First-principles data

1. CsMnO₂ in Cmcm, no. 63: r2SCAN+rVV10 K_0 35 GPa
2. B₂Co₃W₄ in Cmmm, no. 65: r2SCAN G 134 GPa, elastic modulus 347 GPa
3. LaOsSi in P4/nmm, no. 129: r2SCAN+rVV10 net magnetization 0.00 μB/atom
4. Sc2(BO3)F3 in P321: HSE06 calculated band gap 7.01 eV
5. AsIn₂PSr in P3̄m1, no. 164: PBE net magnetization 0.00 μB/atom
6. BCNp in Cmcm, no. 63: r2SCAN maximum on-site magnetic moment 2.68 μ_B, magnetisation μ_0M 0.00 T, absolute spin polarisation at the Fermi level 0.0 %, E(lowest non-FM order) − E(FM) -65 meV per magnetic atom
7. NHCl4 in P-1: r2SCAN+D3 formation energy from the elements 0.02 eV atom⁻¹
8. Cs₃F₄S₂Sb in C2, no. 5: r2SCAN density ρ 4.10 g/cm^3, E_compound − E_competing phases 24 meV atom⁻¹, cohesive energy per atom 3.58 eV atom⁻¹
9. As₄MgMn₅ in P4̄m2, no. 115: r2SCAN density ρ 4.69 g/cm^3, cohesive energy per atom 3.42 eV atom⁻¹
10. BeBr₂Li₂Te in R3m, no. 160: r2SCAN average volume per atom 24.2 Å³ per atom
11. Be₅CP₂ in I4̄m2, no. 119: r2SCAN+rVV10 net magnetization 0.00 μB/atom
12. AlCr₄LiO₈ in F4̄3m, no. 216: r2SCAN+U net magnetization 0.00 μB/atom
13. Cu₂Se₄Th in Cccm, no. 66: r2SCAN+rVV10 net magnetization 0.00 μB/atom
14. AgN₂NaO₄ in Cm, no. 8: r2SCAN net magnetization 0.00 μB/atom
15. BiMgRb in P4/nmm, no. 129: PBE average volume per atom 37.0 Å³ per atom
16. RbAgScF6 in Imma: r2SCAN+rVV10 maximum altermagnetic spin splitting 0.21 eV, mean altermagnetic spin-splitting energy ⟨ΔE⟩ 0.039 eV, altermagnetic (AM) stabilisation energy ΔE = min(E_non-AM) − min(E_AM) 0.0 meV per magnetic atom
17. Ag₅Ga₃Mg₂ in I4/m, no. 87: r2SCAN net magnetization 0.00 μB/atom
18. KNiSbO4 in Cm: r2SCAN net magnetization 0.00 μB/atom
19. BaNdMn2O6 in P4/mmm: r2SCAN K_0 187 GPa
20. CoHO₂ in Pnnm, no. 58: r2SCAN formation energy from the elements -1.23 eV atom⁻¹
21. BeN₄V₂ in I4̄2d, no. 122: r2SCAN average volume per atom 10.4 Å³ per atom
22. Pt₂Si₂U in P4/nmm, no. 129: PBEsol density ρ 13.45 g/cm^3, N(E_F) 2.02 per eV per atom
23. MgRb₂S₄Si in I4̄, no. 82: HSE06 calculated E_g^dir 4.72 eV
24. BaO₆Ta₂ in P3̄1m, no. 162: r2SCAN density ρ 7.02 g/cm^3, cohesive energy per atom 7.15 eV atom⁻¹ [measured: BaO6Ta2 (hexagonal, P6/mmm): density 7.65 g/cm³ (experimental density)]
25. Au₂NbScZr₂ in P4/mmm, no. 123: r2SCAN net magnetization 0.00 μB/atom
26. HNa₂SbSr in P4/mbm, no. 127: HSE06 calculated band gap 0.85 eV
27. Au₆S₃Se in P1, no. 1: HSE06 calculated E_g^dir 2.54 eV
28. LuNaS₂ in C2/m, no. 12: r2SCAN G 42 GPa, elastic modulus 102 GPa
29. Te₂Tl in P3̄m1, no. 164: r2SCAN+rVV10 net magnetization 0.00 μB/atom
30. hexagonal GdSi₂: PBE maximum on-site magnetic moment 6.95 μ_B, magnetisation μ_0M 0.00 T, absolute spin polarisation at the Fermi level 0.0 %, E(lowest non-FM order) − E(FM) -50 meV per magnetic atom
31. B₆Gd in Pm3̄m, no. 221: r2SCAN density ρ 5.35 g/cm^3, E_compound − E_competing phases -32 meV atom⁻¹, cohesive energy per atom 6.38 eV atom⁻¹, N(E_F) 0.15 per eV per atom [measured: density 5.309 g/cm³]
32. Br₅Pd₂Rb in C2/c, no. 15: HSE06 calculated E_g^dir 1.81 eV